First-principles data

The etch step (*Si)3SiBr + MeOH(g) → (*Si)3Si(OCH3) + HBr(g) (MeOH replacing Br) on Si(111) surface with each topmost Si atom bonded to one Br atom (cell area 1.15 nm²) was studied in transition-state theory on rev-vdW-DF2//r2SCAN+rVV10 (remark: r2SCAN+rVV10 missed its lab check on barriers), where its log10(r/s⁻¹) for barrier crossing per vacant site from the gas at 1 Torr and 25 °C equals -38.1, its log10(r/s⁻¹) for barrier crossing per vacant site from the gas at 1 Torr and 250 °C equals -21.9, its log10(r/s⁻¹) for barrier crossing per vacant site from the gas at 1 Torr and 600 °C equals -13.1, its log10(k/s⁻¹) for barrier crossing from the adsorbed state at 25 °C equals -31.6 and its log10(k/s⁻¹) for barrier crossing from the adsorbed state at 250 °C equals -14.2.
Within transition-state theory on HSE06-D3(BJ)//r2SCAN+rVV10, the reaction SbH3(g) → SbH2* + H* (dissociative adsorption; SbH2 goes to the Ge adatom and H to the Ge rest atom) at an adatom and the nearest rest atom (bare Ge and bare Ge) on 2×2 adatom structure of clean Ge(111) (1.66 nm² supercell) (remark: r2SCAN+rVV10 missed its lab check on barriers; a barrierless path may exist; a lower path may exist) is found to have a log10(rate/s⁻¹) per free site from the gas at 1 Torr, 300 °C of 3.3, a log10(rate/s⁻¹) per free site from the gas at 1 Torr, 400 °C of 3.1, a log10(rate/s⁻¹) per free site from the gas at 1 Torr, 500 °C of 3.0, a log10(k/s⁻¹) from the adsorbed state at 300 °C of 8.5, a log10(k/s⁻¹) from the adsorbed state at 400 °C of 8.9 and a log10(k/s⁻¹) from the adsorbed state at 500 °C of 9.2.
The reaction O-Mn(iPr-amd)* + H2S → O-Mn(SH)* + HiPr-amd (co-reactant's ligand exchange; following O-H* + Mn(iPr-amd)2 → O-Mn(iPr-amd)* + HiPr-amd; the grafted Mn is bonded to one O and one OH of the surface; iPr-amd = N,N'-diisopropylacetamidinato) on low-cristobalite SiO₂(101) with 4.9 single silanol groups per square nanometre (1.63 nm² supercell) was studied in transition-state theory on HSE06-D3(BJ)//r2SCAN+rVV10 (remark: r2SCAN+rVV10 missed its lab check on barriers; a barrierless path may exist; a lower path may exist; the products lie above the transition state), where its log10(rate/s⁻¹) per free site from the gas at 1 Torr, 100 °C equals 4.9, its log10(rate/s⁻¹) per free site from the gas at 1 Torr, 200 °C equals 4.3, its log10(rate/s⁻¹) per free site from the gas at 1 Torr, 300 °C equals 3.9, its log10(rate/s⁻¹) per free site from the gas at 1 Torr, 400 °C equals 3.7, its log10(k/s⁻¹) from the adsorbed state at 100 °C equals 9.8 and its log10(k/s⁻¹) from the adsorbed state at 200 °C equals 10.3.
Within transition-state theory on ωB97M-V//r2SCAN+rVV10, the reaction PH3(g) + CH3* → PH2* + CH4(g) (exchange with a surface group; the molecule's H atom bonds to the surface group's C atom, and the rest of the molecule stays on the surface) at a surface Ga atom at the trench's edge on GaAs (001) (beta2(2x4) reconstruction, otherwise clean) (neighbouring As site occupied by H, cell area 2.55 nm²) (remark: not checked against measurements) is found to have a log10(rate/s⁻¹) per free site from the gas at 1 Torr, 400 °C of -4.3, a log10(rate/s⁻¹) per free site from the gas at 1 Torr, 550 °C of -3.1, a log10(rate/s⁻¹) per free site from the gas at 1 Torr, 700 °C of -2.3, a log10(k/s⁻¹) from the adsorbed state at 400 °C of 0.9, a log10(k/s⁻¹) from the adsorbed state at 550 °C of 2.9 and a log10(k/s⁻¹) from the adsorbed state at 700 °C of 4.4.
The reaction NH3 → NH2* + H* (dissociative adsorption) on clean (0001) surface of Re (1.05 nm² supercell) was studied in transition-state theory on r2SCAN+rVV10 (remark: this method missed its lab check on barriers), where its log10(rate/s⁻¹) per free site from the gas at 1 Torr, 300 °C equals 3.7, its log10(rate/s⁻¹) per free site from the gas at 1 Torr, 400 °C equals 3.6, its log10(k/s⁻¹) from the adsorbed state at 100 °C equals -0.6, its log10(k/s⁻¹) from the adsorbed state at 200 °C equals 2.2, its log10(k/s⁻¹) from the adsorbed state at 300 °C equals 4.0 and its log10(k/s⁻¹) from the adsorbed state at 400 °C equals 5.3.
Within transition-state theory on r2SCAN+rVV10, the reaction NH3 → NH2* + H* (dissociative adsorption) on clean (111) surface of Pt (1.07 nm² supercell) (remark: this method missed its lab check on barriers; its electronic state is in doubt) is found to have a log10(rate/s⁻¹) per free site from the gas at 1 Torr, 400 °C of 2.5, a log10(k/s⁻¹) from the adsorbed state at 100 °C of -3.7, a log10(k/s⁻¹) from the adsorbed state at 200 °C of -0.3, a log10(k/s⁻¹) from the adsorbed state at 300 °C of 2.0 and a log10(k/s⁻¹) from the adsorbed state at 400 °C of 3.6.
The reaction AsH3(g) → AsH2* + H* (dissociative adsorption; AsH2 goes to the Ga atom and H to the Bi atom) at two bonded surface atoms (bare Ga and bare Bi) on GaAs(110) clean surface (1.35 nm² supercell) was studied in transition-state theory on rev-vdW-DF2//r2SCAN+rVV10 (remark: r2SCAN+rVV10 missed its lab check on barriers), where its log10(rate/s⁻¹) per free site from the gas at 1 Torr, 400 °C equals -0.9, its log10(rate/s⁻¹) per free site from the gas at 1 Torr, 550 °C equals -0.2, its log10(rate/s⁻¹) per free site from the gas at 1 Torr, 700 °C equals 0.3, its log10(k/s⁻¹) from the adsorbed state at 400 °C equals 6.3, its log10(k/s⁻¹) from the adsorbed state at 550 °C equals 7.5 and its log10(k/s⁻¹) from the adsorbed state at 700 °C equals 8.3.
Within transition-state theory on rev-vdW-DF2//r2SCAN+rVV10, the reaction N2H4 → NHNH2* + H* (dissociative adsorption) on InP(110) surface without adsorbates (1.47 nm² supercell) (remark: r2SCAN+rVV10 missed its lab check on barriers) is found to have a log10(rate/s⁻¹) per free site from the gas at 1 Torr, 300 °C of -0.7, a log10(rate/s⁻¹) per free site from the gas at 1 Torr, 400 °C of -0.4, a log10(k/s⁻¹) from the adsorbed state at 100 °C of -5.7, a log10(k/s⁻¹) from the adsorbed state at 200 °C of -2.1, a log10(k/s⁻¹) from the adsorbed state at 300 °C of 0.4 and a log10(k/s⁻¹) from the adsorbed state at 400 °C of 2.1.
Within transition-state theory on rev-vdW-DF2//r2SCAN+rVV10, the etch step CH3Cl(g) → CH3 (on 1 S) + Cl (on 1 Zn) (CH3Cl breaking its C-Cl bond) on bare ZnS(110) (zinc-blende phase) (1.22 nm² supercell) (remark: not checked against measurements) is found to have a log10(rate/s⁻¹) per free site, from the gas at 1 Torr and 25 °C of -6.6, a log10(rate/s⁻¹) per free site, from the gas at 1 Torr and 250 °C of -3.0, a log10(rate/s⁻¹) per free site, from the gas at 1 Torr and 600 °C of -0.9, a log10(k/s⁻¹) from the adsorbed state at 25 °C of -3.7, a log10(k/s⁻¹) from the adsorbed state at 250 °C of 3.0 and a log10(k/s⁻¹) from the adsorbed state at 600 °C of 6.6.
The reaction PH3(g) + CH3* → PH2* + CH4(g) (exchange with a surface group; the molecule's H atom bonds to the surface group's C atom, and the rest of the molecule stays on the surface) at a surface In atom on otherwise bare InSb(110) (neighbouring Sb site occupied by H, cell area 1.80 nm²) was studied in transition-state theory on ωB97M-V//r2SCAN+rVV10 (remark: not checked against measurements), where its log10(rate/s⁻¹) per free site from the gas at 1 Torr, 300 °C equals -4.7, its log10(rate/s⁻¹) per free site from the gas at 1 Torr, 400 °C equals -3.7, its log10(rate/s⁻¹) per free site from the gas at 1 Torr, 500 °C equals -3.0, its log10(k/s⁻¹) from the adsorbed state at 300 °C equals -0.3, its log10(k/s⁻¹) from the adsorbed state at 400 °C equals 1.4 and its log10(k/s⁻¹) from the adsorbed state at 500 °C equals 2.7.
The etch step (*GeH)(*Si)2Si(OH) + HBr(g) → (*GeH)(*Si)2SiBr + H2O(g) (HBr replacing OH) on Si₀.₅Ge₀.₅(100) fully covered by OH–Si–Ge–H dimers, with the adsorbates on alternating sides of the row (scission of the 1.66 Å bond at the Si center initially coordinated by one O (1.66 Å), two Si (2.35, 2.36 Å) and one Ge (2.47 Å), 1.22 nm² cell) was studied in transition-state theory on HSE06-D3(BJ)//r2SCAN+rVV10 (remark: r2SCAN+rVV10 missed its lab check on barriers; one random arrangement of the alloy), where its log10(r/s⁻¹) for barrier crossing per vacant site from the gas at 1 Torr and 25 °C equals -2.4, its log10(r/s⁻¹) for barrier crossing per vacant site from the gas at 1 Torr and 250 °C equals -0.4, its log10(r/s⁻¹) for barrier crossing per vacant site from the gas at 1 Torr and 600 °C equals 0.8, its log10(k/s⁻¹) for barrier crossing from the adsorbed state at 25 °C equals 0.4, its log10(k/s⁻¹) for barrier crossing from the adsorbed state at 250 °C equals 5.6 and its log10(k/s⁻¹) for barrier crossing from the adsorbed state at 600 °C equals 8.4.
Within transition-state theory on HSE06-D3(BJ)//r2SCAN+rVV10, the reaction O-ZnMe* + H2O → O-Zn(OH)* + CH4 (co-reactant's ligand exchange; following O-H* + ZnMe2 → O-ZnMe* + CH4; the grafted Zn is bonded to one O and one OH of the surface) on hydroxylated rutile SnO₂ (110) surface with terminal and bridging OH densities of 4.7 and 4.7 nm⁻² respectively (1.29 nm² supercell) (remark: r2SCAN+rVV10 missed its lab check on barriers; sensitive to the slab's thickness) is found to have a log10(rate/s⁻¹) per free site from the gas at 1 Torr, 100 °C of -2.7, a log10(rate/s⁻¹) per free site from the gas at 1 Torr, 200 °C of -2.0, a log10(rate/s⁻¹) per free site from the gas at 1 Torr, 300 °C of -1.5, a log10(rate/s⁻¹) per free site from the gas at 1 Torr, 400 °C of -1.2, a log10(k/s⁻¹) from the adsorbed state at 100 °C of -1.8 and a log10(k/s⁻¹) from the adsorbed state at 200 °C of 1.2.
Within transition-state theory on RPBE//r2SCAN+rVV10, the reaction H(g) + CH3* → CH2* + H2(g) (abstraction by a radical) at a surface Si atom on otherwise H-terminated 4H-SiC(0001) (neighbouring Si site occupied by H, cell area 0.98 nm²) (remark: r2SCAN+rVV10 missed its lab check on barriers) is found to have a log10(rate/s⁻¹) per free site from the gas at 1 Torr, 1100 °C of 4.0, a log10(rate/s⁻¹) per free site from the gas at 1 Torr, 1350 °C of 4.2 and a log10(rate/s⁻¹) per free site from the gas at 1 Torr, 1600 °C of 4.4.
The etch step (*N)(*O)2Si(NH2) + HF(g) → (*N)(*O)SiF(NH2) + *OH (HF breaking the Si-O back bond) on amorphous Si2N2O with 1.7 NH2, 3.4 OH and 3.4 NH per nm² (at the Si that starts bonded to O at 1.63, O at 1.64, N at 1.71 and N at 1.72 Å, whose 1.63 Å bond breaks, 1.18 nm² cell) was studied in transition-state theory on rev-vdW-DF2//r2SCAN+rVV10 (remark: r2SCAN+rVV10 missed its lab check on barriers; its edge-sharing tetrahedra may be unusually reactive; one patch of a glass that a learned potential made; one site of one small amorphous model; the surface is metastable, as it has a lower form), where its log10(r/s⁻¹) for barrier crossing per vacant site from the gas at 1 Torr and 250 °C equals 1.2, its log10(r/s⁻¹) for barrier crossing per vacant site from the gas at 1 Torr and 600 °C equals 1.7, its log10(k/s⁻¹) for barrier crossing from the adsorbed state at 25 °C equals -4.1, its log10(k/s⁻¹) for barrier crossing from the adsorbed state at 250 °C equals 3.3 and its log10(k/s⁻¹) for barrier crossing from the adsorbed state at 600 °C equals 7.3.
The reaction SiH4(g) → SiH3* + H* (dissociative adsorption) at the two atoms of one dimer (bare As and bare As) on clean c(4×4)β surface of AlAs(001) (middle dimer of its block, 1.28 nm² cell) was studied in transition-state theory on rev-vdW-DF2//r2SCAN+rVV10 (remark: r2SCAN+rVV10 missed its lab check on barriers), where its log10(r/s⁻¹) per free site from the gas at 1 Torr and 400 °C equals -6.7, its log10(r/s⁻¹) per free site from the gas at 1 Torr and 550 °C equals -4.8 and its log10(r/s⁻¹) per free site from the gas at 1 Torr and 700 °C equals -3.5.
The etch step CH2F2(g) → CH2 (on 1 N) + 2 F (each on 1 Al), with the surface's Al-N formed, and Al-N parted (CH2F2 breaking its C-F bond) on (10-10) face of AlN with no preadsorbed species (cell area 0.93 nm²) was studied in transition-state theory on r2SCAN+rVV10 (remark: not checked against measurements; crowded by its periodic images), where its log10(r/s⁻¹) for barrier crossing per vacant site from the gas at 1 Torr and 250 °C equals 2.3, its log10(r/s⁻¹) for barrier crossing per vacant site from the gas at 1 Torr and 600 °C equals 2.2, its log10(k/s⁻¹) for barrier crossing from the adsorbed state at 25 °C equals -2.0, its log10(k/s⁻¹) for barrier crossing from the adsorbed state at 250 °C equals 4.4 and its log10(k/s⁻¹) for barrier crossing from the adsorbed state at 600 °C equals 7.8.